Relaxed structures from a DFT study of these cases:
- Zn on Ga's site with added H near the interface of Si3N4 on the polar faces of GaN
- Zn on Ga's site near the interface of Si3N4 on the polar faces of GaN

They can include metastable forms and reference structures, such as a clean host or a free molecule. Learned potentials proposed many of the starting structures, and made any amorphous part.

A periodic cell (Ga74H22N146Si50Zn), relaxed in HSE06:
293
Lattice="11.4786 0 0 -0.4415 11.4701 0 -0.2932 -0.2245 23.9293" pbc="T T T"
H 7.25 10.304 0.018
N 10.164 1.232 0.439
N 0.032 6.632 0.534
N 9.186 4.407 0.679
N 1.69 0.434 0.847
N 6.997 1.968 0.805
N 3.842 2.716 0.833
N 0.765 3.569 0.83
N 6.134 4.983 0.758
N 2.17 8.861 0.832
N 10.542 9.639 0.785
N 4.307 11.091 0.772
N 3.059 5.779 0.872
N 8.309 7.36 0.923
N 5.268 8.081 0.894
N 7.421 10.405 1.005
Ga 8.74 2.502 1.254
Ga 9.235 10.973 1.321
Ga 6.534 0.274 1.449
Ga 0.408 1.682 1.359
Ga 5.695 3.174 1.41
Ga 10.954 4.876 1.414
Ga 4.755 6.265 1.417
Ga 1.786 7.033 1.365
Ga 10.137 7.845 1.353
Ga 0.844 10.186 1.394
Ga 3.377 0.903 1.454
Ga 2.586 4.088 1.465
Ga 7.849 5.565 1.456
Ga 3.92 9.34 1.493
Ga 7.002 8.617 1.559
N 0.359 1.747 3.33
N 8.8 2.51 3.265
N 10.97 4.836 3.331
N 1.696 7.093 3.345
N 10.11 7.85 3.309
N 9.223 10.942 3.294
N 6.536 0.2 3.398
N 3.479 0.952 3.4
N 5.658 3.265 3.366
N 2.573 4.005 3.404
N 7.879 5.553 3.373
N 4.819 6.321 3.383
N 3.914 9.368 3.409
N 0.818 10.127 3.361
N 7.006 8.616 3.458
Ga 1.685 0.455 3.986
Ga 10.096 1.241 3.99
Ga 7.016 1.999 3.958
Ga 3.905 2.737 4.027
Ga 0.806 3.513 3.996
Ga 9.215 4.273 3.981
Ga 6.107 5.034 4.02
Ga 3.027 5.811 3.98
Ga -0.048 6.605 4.014
Ga 8.355 7.339 4.015
Ga 2.125 8.866 4.021
Ga 10.535 9.651 3.986
Ga 7.459 10.431 4.006
Ga 5.233 8.088 4.058
Ga 4.347 11.161 4.056
N 1.693 0.466 5.949
N 10.097 1.233 5.945
N 7.012 1.992 5.928
N 0.814 3.515 5.95
N 9.219 4.282 5.931
N 3.027 5.81 5.945
N 8.343 7.348 5.949
N 10.532 9.652 5.936
N 7.453 10.418 5.949
N 3.907 2.748 5.975
N 6.12 5.037 5.96
N -0.058 6.583 5.953
N 5.231 8.1 5.99
N 2.137 8.877 5.962
N 4.345 11.164 5.997
Ga 6.564 0.211 6.597
Ga 3.447 0.97 6.62
Ga 0.383 1.733 6.617
Ga 8.769 2.497 6.583
Ga 5.678 3.248 6.588
Ga 2.582 4.029 6.593
Ga 10.986 4.795 6.588
Ga 7.889 5.561 6.563
Ga 4.788 6.305 6.596
Ga 1.716 7.092 6.589
Ga 10.107 7.879 6.608
Ga 7.011 8.631 6.573
Ga 3.897 9.374 6.612
Ga 0.816 10.157 6.632
Ga 9.216 10.919 6.619
N 8.759 2.518 8.536
N 5.672 3.245 8.542
N 11.004 4.783 8.544
N 7.875 5.567 8.504
N 4.793 6.295 8.547
N 1.725 7.093 8.536
N 10.1 7.843 8.528
N 7.003 8.633 8.521
N 9.169 10.962 8.544
N 6.539 0.205 8.559
N 3.457 0.985 8.575
N 0.396 1.732 8.591
N 2.586 4.027 8.555
N 3.91 9.358 8.554
N 0.886 10.172 8.567
Ga 9.21 4.31 9.113
Ga 6.131 5.022 9.146
Ga -0.053 6.608 9.115
Ga 8.349 7.362 9.099
Ga 5.246 8.089 9.132
Ga 10.086 1.226 9.173
Ga 6.999 1.984 9.176
Ga 3.905 2.759 9.205
Ga 0.842 3.51 9.224
Ga 3.018 5.809 9.189
Ga 2.132 8.877 9.205
Ga 7.456 10.413 9.169
Ga 4.319 11.149 9.163
Ga 1.712 0.436 9.264
Zn 10.552 9.694 9.264
N 8.356 7.389 11.041
N 10.073 1.261 11.126
N 9.208 4.35 11.051
N 6.152 4.995 11.108
N 3.014 5.813 11.145
N -0.051 6.644 11.062
N 5.256 8.053 11.08
N 4.288 11.101 11.11
N 7 1.97 11.154
N 3.906 2.772 11.169
N 0.839 3.539 11.232
N 2.15 8.845 11.182
N 7.438 10.404 11.157
N 1.737 0.446 11.268
N 10.564 9.766 11.482
Ga 10.973 4.869 11.62
Ga 10.109 7.926 11.633
Ga 6.487 0.162 11.709
Ga 8.78 2.568 11.684
Ga 7.883 5.629 11.684
Ga 4.807 6.258 11.7
Ga 7.005 8.602 11.69
Ga 3.936 9.29 11.728
Ga 3.508 0.977 11.84
Ga 0.36 1.719 11.835
Ga 5.677 3.227 11.765
Ga 1.689 7.068 11.798
Ga 9.143 11.017 11.836
Ga 2.611 4.062 11.912
Ga 0.933 10.128 11.998
H 0.211 1.541 13.383
N 6.099 -0.003 13.545
H 3.836 1.153 13.45
N 8.944 2.96 13.545
N 10.805 5.209 13.578
N 8.135 5.791 13.613
N 5.025 6.096 13.603
N 6.977 8.275 13.594
N 1.419 7.13 13.745
N 10.015 7.823 13.662
N 4.063 8.678 13.745
N 2.945 4.284 13.798
N 5.568 3.139 13.86
N 9.003 0.027 13.953
H -0.01 4.53 13.995
H 10.224 8.774 13.97
N 1.575 9.804 13.979
H 6.536 3.374 14.098
Si 9.168 4.565 14.075
H 4.277 9.617 14.113
Si 8.334 7.389 14.177
Si 5.482 7.608 14.194
Si -0.144 6.759 14.301
H 0.45 2.657 14.449
Si 4.55 4.643 14.352
Si 5.552 1.329 14.547
Si 2.403 8.345 14.491
H 9.307 11.019 14.494
Si 6.942 11.206 14.628
Si 8.814 1.729 14.713
N 0.55 3.404 15.141
N 7.225 1.397 15.273
Si 2.178 3.905 15.266
Si 0.921 10.596 15.268
N 1.513 0.803 15.512
N 9.217 4.328 15.739
N 10.685 10.615 15.668
N 3.362 2.734 15.842
N 4.64 0.452 15.9
N 10.095 1.832 15.901
N 5.7 7.647 15.905
N 8.477 7.874 15.852
N 6.584 10.183 15.926
N -0.386 6.773 16.023
N 4.697 4.825 16.085
Si 10.619 3.449 16.169
N 2.811 8.034 16.178
Si -0.113 0.788 16.27
Si 3.015 1.175 16.284
H 9.056 5.105 16.364
N 1.945 5.248 16.402
Si 7.031 8.603 16.441
Si 9.806 7.574 16.912
Si 4.384 7.922 16.907
N 1.3 10.029 16.908
Si 5.265 10.869 16.918
Si 4.528 3.333 16.978
H 6.397 2.036 17.05
Si 3.444 5.389 17.202
Si 0.497 5.73 17.174
Si -0.353 10.188 17.303
N 4.252 9.571 17.527
N 11.068 4.202 17.612
Si 2.52 9.157 17.608
N 5.677 2.342 17.711
H 6.815 6.045 17.837
N 2.579 1.357 17.925
N 10.307 8.905 17.936
N -0.155 0.304 17.99
N 9.4 6.42 18.089
N 4.067 6.691 18.101
N 6.841 0.119 18.172
N 3.495 3.998 18.198
N 7.089 8.767 18.15
H 2.043 0.614 18.343
N 0.603 6.74 18.59
H 8.735 2.136 18.684
Si 7.927 5.984 18.8
Si 2.676 2.726 18.94
Si 7.365 10.362 18.877
Si 5.894 1.276 19.149
N 9.652 2.201 19.114
Si 10.062 3.88 19.054
N 8.358 4.42 19.339
N 2.112 8.838 19.334
Si 10.366 0.678 19.419
Si 10.569 6.505 19.382
N 8.978 10.667 19.492
Si 10.106 9.292 19.64
Si 6.504 8.122 19.718
Si 4.28 6.27 19.823
N 4.976 -0.075 19.947
Si 1.605 7.259 19.942
N 1.307 3.027 19.967
N 3.828 2.282 20.108
N 10.934 4.969 20.073
N 5.429 4.897 20.17
N 7.499 6.855 20.244
N 2.567 5.856 20.268
N 9.894 7.768 20.313
N 4.897 7.92 20.265
N 6.64 9.751 20.312
N 6.401 2.475 20.358
Si 7.113 4.038 20.439
N 2.14 0.316 20.499
Si 1.129 4.652 20.615
N -0.025 9.887 20.579
Si 1.722 10.06 20.575
Si 3.775 0.724 20.798
Si 4.899 3.358 20.755
Si 4.783 9.738 20.799
N 10.993 0.93 21.132
Si 1.133 1.597 21.053
H -0.382 10.701 21.094
N 0.694 7.356 21.543
Si 8.692 7.366 21.469
H 0.151 8.217 21.494
N 3.142 9.886 21.664
Si 7.263 10.09 21.913
N 8.372 0.275 22.147
N 7.365 4.298 22.171
N 0.773 4.826 22.319
N 8.199 8.739 22.311
N 4.519 3.628 22.408
N 9.546 6.021 22.354
N 5.531 10.146 22.393
H 7.572 0.815 22.493
N 4.075 0.935 22.469
Si 9.809 1.253 22.509
N 1.678 2.3 22.533
N 10.124 3.028 22.517
H 5.491 6.11 22.555
Si -0.167 6.231 22.647
Si 8.972 4.391 22.837
Si 5.787 4.715 22.94
Si 3.429 2.402 23.045
Si 0.381 3.349 23.041
Si 4.056 10.827 22.956
H 1.933 8.639 23.742
H 10.181 9.4 23.696
H 7.966 7.292 23.845
H 5.013 7.908 23.806
